{"formula": "IrMn3", "sg": "#194", "case": "(0001) slab", "xc": "r²SCAN", "surface energy σ [J/m^2]": 1.76}
{"formula": "Sn2ZnMgSr", "sg": "#129", "case": "(112) slab", "xc": "r²SCAN", "surface energy σ [J/m^2]": 0.64}